With PBEsol, we obtain for Ga4InPSb4 (Cm) a minimum atomic pair distance r_min of 2.367 Å.

With PBE, we obtain for NbTiGe2Si2 (C2) a minimum atomic pair distance r_min of 2.575 Å.

Calculations on Ni6Fe (C2/m) with PBE yield a minimum atomic pair distance r_min of 2.486 Å.

Calculations on Ga5InAs6 (Cm) with PBE yield a minimum atomic pair distance r_min of 2.485 Å.

Calculations on TiLi2O3 (C2/c) with PBEsol yield a minimum atomic pair distance r_min of 1.949 Å.

Calculations on SnGe4Te5 (Cm) with PBEsol yield a minimum atomic pair distance r_min of 2.837 Å.

With PBEsol, we obtain for Te8S (C2) a minimum atomic pair distance r_min of 2.524 Å.

Calculations on Nb2Ta3 (C2/m) with LDA yield a minimum atomic pair distance r_min of 2.776 Å.

With PBE, we obtain for Al3Ga (C2/m) a minimum atomic pair distance r_min of 2.852 Å.

With PBEsol, we obtain for NaBS2 (P21/c) a minimum atomic pair distance r_min of 1.785 Å.

Calculations on Pb7S6Se (C2/m) with r2SCAN yield a minimum atomic pair distance r_min of 2.979 Å.

With r2SCAN, we obtain for Al2InAsSb2 (Cm) a minimum atomic pair distance r_min of 2.465 Å.

With PBEsol, we obtain for HfLi2O3 (C2/c) a minimum atomic pair distance r_min of 2.032 Å.

With PBEsol, we obtain for Bi2Sb2Se3Te3 (C2/m) a minimum atomic pair distance r_min of 2.744 Å.

Calculations on Zn2Cd3Se4Te (Cm) with PBE yield a minimum atomic pair distance r_min of 2.488 Å.

With PBE, we obtain for GaInSb2 (Cm) a minimum atomic pair distance r_min of 2.870 Å.

With PBE, we obtain for LiCoF4 (P21/c) (remark: not the ground state) a minimum atomic pair distance r_min of 1.839 Å.

With PBEsol, we obtain for InBiS3 (P21/m) a minimum atomic pair distance r_min of 2.599 Å.

With r2SCAN, we obtain for SiGe2N4 (P21/m) a minimum atomic pair distance r_min of 1.726 Å.

With PBEsol, we obtain for Co3Pt2PdO6 (C2/m) a minimum atomic pair distance r_min of 1.881 Å.

With PBE, we obtain for Pb3Sn2S5 (C2/m) a minimum atomic pair distance r_min of 2.921 Å.

With PBE, we obtain for Sn4Ni3 (C2/m) a minimum atomic pair distance r_min of 2.556 Å.

With PBEsol, we obtain for Pd7Se2 (P21/c) a minimum atomic pair distance r_min of 2.436 Å.

With PBE, we obtain for Al2CuAg (Cm) a minimum atomic pair distance r_min of 2.653 Å.

Calculations on Ni2Co2Fe (C2/m) with PBEsol yield a minimum atomic pair distance r_min of 2.449 Å.

Calculations on Mg4SeTe3 (Cm) with PBE yield a minimum atomic pair distance r_min of 2.628 Å.

Calculations on Al6NbTa (C2/m) with PBE yield a minimum atomic pair distance r_min of 2.723 Å.

Calculations on Ti2SiGe (P2/m) with PBE yield a minimum atomic pair distance r_min of 2.603 Å.

Calculations on CoZr2P (P21/m) with PBE yield a minimum atomic pair distance r_min of 2.318 Å.

With PBEsol, we obtain for V2CoSe4 (C2/m) a minimum atomic pair distance r_min of 2.370 Å.

With PBEsol, we obtain for TaNbRu2 (P2/m) a minimum atomic pair distance r_min of 2.577 Å.

Calculations on AlIn2P2As (Cm) with r2SCAN yield a minimum atomic pair distance r_min of 2.360 Å.